[LAK ΔSCF on r2SCAN geometries] amorphous indium gallium oxide with an atomic In:Ga ratio of 1:5, O atom (neighbours Ga at 1.90 Å (which has 4 O), Ga at 1.91 Å (4 O), In at 2.12 Å (5 O); 2.14 Å from the defect) at an O vacancy holding one H (charge +1; as H on metal; the missing O was bonded to 1 In and 2 Ga; nearest metals Ga at 1.7 Å, Ga at 1.8 Å, In at 2.6 Å, Ga at 3.3 Å and In at 3.7 Å) (remark: not checked against measurements; a learned potential made the glass; without the cell's charged background, about 0.2 eV higher per unit of positive charge): ΔE_B(O 1s) with respect to the pristine-film O average = 0.28 eV